Calculated properties

| crystal | system | theory | remark | accepting-mode phonon energy ħΩ for charge state 0, along the 0/-1 configuration coordinate [meV] | E_rel (q = -1, from the q = 0 geometry) [eV] | S (q = -1, from the q = 0 geometry) | accepting-mode phonon energy ħΩ for charge state -1, along the 0/-1 configuration coordinate [meV] | PL FWHM (0 K, electron capture, initial charge 0) [eV] |
|---|---|---|---|---|---|---|---|---|
| m-HfO2 | B-for-Hf substitution (B_Hf), net spin 1 μB at charge 0 and 0 μB at charge -1 | HSE06 hybrid DFT | it has rearranged away from the named sites; such values missed their lab check | 28 | 1.51 | 41 | 32 | 0.61 |
| β-N4Si3 | Ag-for-Si substitution (Ag_Si), net spin 3 μB at charge 0 and 2 μB at charge -1 | r2SCAN meta-GGA | such values missed their lab check | 30 | 0.54 | 12 | 32 | 0.46 |